Simulation summary

We ran MACE-MPA-0 (machine-learned potential) on Cu4S3Se (No. 115) and found that its single-crystal elastic constant C44 is 34.25 GPa, its VRH Poisson's ratio is 0.367, its longitudinal sound velocity vl (polycrystalline) is 4.617 km s⁻¹, its polycrystalline transverse sound velocity is 2.118 km s⁻¹ and its Debye characteristic temperature from elastic data is 267.5 K.
We ran AM05 on NaAuO2 (No. 63) (+1% [010] uniaxial strain) and found that its atomic volume is 15.6 Å3/atom.
When Fe7Pt (No. 139) is calculated with DFT-HSE06, the density of states within about 0.2 eV of the Fermi energy is 0.345 states/eV per atom, the spin polarisation in the vicinity of the Fermi level is -32.86 % and the largest on-site spin moment is 3.121 μ_B.
We ran DFT-r2SCAN on La2ScTe (No. 166) and found that its density of states within about 0.2 eV of the Fermi energy is 0.917 states/eV per atom, its average Fermi velocity is 2.457 10⁵ m/s, its modulus of rigidity (Hill average) is 19.96 GPa, its isotropic Young's modulus in the Voigt–Reuss–Hill (VRH) scheme is 51.10 GPa, its single-crystal elastic constant C11 is 67.47 GPa and its single-crystal elastic constant C12 is 18.27 GPa.